formula; space group; functional; result
B1 Ir1 N1 Sr1; P4/nmm; hybrid DFT (HSE06); density of states within about 0.4 eV of the Fermi level 0.303 states/eV per atom
Co1 Cr1 V4; P4/mmm; r2SCAN+rVV10; volume 12 Å³ per atom